{"compound": "perovskite cell of 8 SrTiO₃ units with co-substitution of 4 Sr by Nd and 4 Ti by Al", "system": "one SQS, stress-free, space group Cc, pseudocubic axes a ≤ b ≤ c, single domain at 0 K and fixed strain", "method": "LDA", "remark": "the same calculation in r2SCAN+rVV10 missed its lab check; omits the quantum motion that keeps real SrTiO3 non-polar", "permittivity between fields of ±1 MV/cm (along a)": 38.4, "polarization induced by 1 MV/cm (along a, in the stiffer sense) [μC/cm²]": 3.31, "energy density stored at 1 MV/cm (along a, in the stiffer sense) [J/cm³]": 1.64, "polarization induced by 1 MV/cm (along a, in the softer sense) [μC/cm²]": 3.31, "energy density stored at 1 MV/cm (along a, in the softer sense) [J/cm³]": 1.65}
{"compound": "anatase TiO2 with 1 Gd for Ti and 1 interstitial H in 16 formula units", "system": "lowest arrangement found, stress-free, space group P1, the ideal anatase cell's axes a ≤ b, single domain at 0 K and fixed strain", "method": "LDA", "remark": "the same calculation in r2SCAN+rVV10 missed its lab check; functionals disagree on whether it's polar; the cell is polar, so this may be a frozen ferroelectric's response", "permittivity between fields of ±1 MV/cm (along a)": 46.1, "polarization induced by 1 MV/cm (along a, in the stiffer sense) [μC/cm²]": 3.96, "energy density stored at 1 MV/cm (along a, in the stiffer sense) [J/cm³]": 1.97, "polarization induced by 1 MV/cm (along a, in the softer sense) [μC/cm²]": 4.02, "energy density stored at 1 MV/cm (along a, in the softer sense) [J/cm³]": 2.00}
{"compound": "Nd-doped anatase TiO₂ with 2 Nd substituting for Ti and 1 oxygen vacancy per 16 formula units", "system": "space group P1, lowest-energy configuration sampled, fully relaxed at zero pressure, a ≤ b in the parent anatase frame, single domain, strain held fixed, 0 K", "method": "r²SCAN+rVV10 with PBEsol's Born charges and ε∞", "remark": "this method missed its lab check; the anatase cell is partly reconstructed; functionals give different space groups; seems to include a switch that may be irreversible; the cell is polar, so this may be a frozen ferroelectric's response", "permittivity between fields of ±1 MV/cm (along a)": 81.7, "polarization induced by 1 MV/cm (along a, in the stiffer sense) [μC/cm²]": 5.51, "energy density stored at 1 MV/cm (along a, in the stiffer sense) [J/cm³]": 2.73, "polarization induced by 1 MV/cm (along a, in the softer sense) [μC/cm²]": 8.77, "energy density stored at 1 MV/cm (along a, in the softer sense) [J/cm³]": 3.05}
{"compound": "Y-doped rock-salt MgO (2 Y replacing Mg, 1 Mg vacancy, 16 formula units)", "system": "minimum-energy configuration among those sampled, fully optimized, C2 symmetry, a ≤ b ≤ c in pseudocubic notation, monodomain, clamped-cell response at 0 K", "method": "LDA", "remark": "not checked against measurements; r2SCAN+rVV10 misses the rise in permittivity seen in real (Be,Mg)O films", "permittivity between fields of ±1 MV/cm (along c)": 13.5, "polarization induced by 1 MV/cm (along c, in the stiffer sense) [μC/cm²]": 1.11, "energy density stored at 1 MV/cm (along c, in the stiffer sense) [J/cm³]": 0.55, "polarization induced by 1 MV/cm (along c, in the softer sense) [μC/cm²]": 1.11, "energy density stored at 1 MV/cm (along c, in the softer sense) [J/cm³]": 0.56}
{"compound": "perovskite-type BaTiO₃ incorporating 1 Y on the Ti sublattice and 1 H in the interstices per 8 formula units", "system": "minimum-energy configuration among those sampled, fully optimized, P1 symmetry, a ≤ b ≤ c in pseudocubic notation, monodomain, clamped-cell response at 0 K", "method": "GGA-PBEsol", "remark": "the same calculation in r2SCAN+rVV10 missed its lab check; seems to include a switch that may be irreversible; the cell is polar, so this may be a frozen ferroelectric's response", "permittivity between fields of ±1 MV/cm (along a)": 82.6, "polarization induced by 1 MV/cm (along a, in the stiffer sense) [μC/cm²]": 3.93, "energy density stored at 1 MV/cm (along a, in the stiffer sense) [J/cm³]": 1.88, "polarization induced by 1 MV/cm (along a, in the softer sense) [μC/cm²]": 10.51, "energy density stored at 1 MV/cm (along a, in the softer sense) [J/cm³]": 4.47}
{"compound": "perovskite superlattice with SrZrO₃ and BaZrO₃ layered parallel to the (110) plane", "system": "1/1 cation-plane period, relaxed to zero stress, P42mc symmetry, pseudocubic axes a ≤ b, monodomain at 0 K with the strain fixed", "method": "LDA", "remark": "not checked against measurements; functionals disagree on whether it's polar; the cell is polar, so this may be a frozen ferroelectric's response", "permittivity between fields of ±1 MV/cm (normal to the layers)": 42.1, "polarization induced by 1 MV/cm (normal to the layers) [μC/cm²]": 3.64, "energy density stored at 1 MV/cm (normal to the layers) [J/cm³]": 1.83}
{"compound": "RP Sr₅Ti₄O₁₃ with 2 Al substituted for Ti and 1 O vacancy in a 2-formula-unit cell", "system": "lowest-energy arrangement found, stress-free relaxation, SG C2, a ≤ b per the ideal Ruddlesden-Popper cell, single domain at 0 K with strain fixed", "method": "GGA-PBEsol", "remark": "the same calculation in r2SCAN+rVV10 missed its lab check; the cell is polar, so this may be a frozen ferroelectric's response", "permittivity between fields of ±1 MV/cm (along b)": 87.8, "polarization induced by 1 MV/cm (along b) [μC/cm²]": 7.69, "energy density stored at 1 MV/cm (along b) [J/cm³]": 3.27}
{"compound": "anatase TiO2 with 1 In for Ti and 1 P for Ti in 16 formula units", "system": "lowest arrangement found, stress-free, space group Pm, the ideal anatase cell's axes a ≤ b, single domain at 0 K and fixed strain", "method": "r²SCAN+rVV10 with PBEsol's Born charges and ε∞", "remark": "this method missed its lab check; the cell is polar, so this may be a frozen ferroelectric's response", "permittivity between fields of ±1 MV/cm (along a)": 63.8, "polarization induced by 1 MV/cm (along a) [μC/cm²]": 5.56, "energy density stored at 1 MV/cm (along a) [J/cm³]": 2.49}
{"compound": "(In, Mo) co-doped anatase TiO₂ (2 In_Ti + 1 Mo_Ti in 16 f.u.)", "system": "space group C2, lowest-energy configuration sampled, fully relaxed at zero pressure, a ≤ b in the parent anatase frame, single domain, strain held fixed, 0 K", "method": "r²SCAN+rVV10 with PBEsol's Born charges and ε∞", "remark": "this method missed its lab check; functionals disagree on whether it's polar; seems to include a switch that may be irreversible; the cell is polar, so this may be a frozen ferroelectric's response", "permittivity between fields of ±1 MV/cm (along b)": 77.1, "polarization induced by 1 MV/cm (along b, in the stiffer sense) [μC/cm²]": 4.66, "energy density stored at 1 MV/cm (along b, in the stiffer sense) [J/cm³]": 2.25, "polarization induced by 1 MV/cm (along b, in the softer sense) [μC/cm²]": 8.82, "energy density stored at 1 MV/cm (along b, in the softer sense) [J/cm³]": 2.39}
{"compound": "rock-salt ZnO supercell with 4 of its 16 Zn atoms replaced by Be", "system": "one special quasirandom structure, stress-free geometry, space group P1, pseudocubic a ≤ b ≤ c, mechanically clamped single domain at 0 K", "method": "GGA-PBEsol", "remark": "not checked against measurements; the rock-salt cell is probably only metastable; the rock-salt cell is far from its ideal form; functionals give different forms of the rock-salt cell", "permittivity between fields of ±1 MV/cm (along c)": 19.7, "polarization induced by 1 MV/cm (along c, in the stiffer sense) [μC/cm²]": 1.66, "energy density stored at 1 MV/cm (along c, in the stiffer sense) [J/cm³]": 0.82, "polarization induced by 1 MV/cm (along c, in the softer sense) [μC/cm²]": 1.66, "energy density stored at 1 MV/cm (along c, in the softer sense) [J/cm³]": 0.83}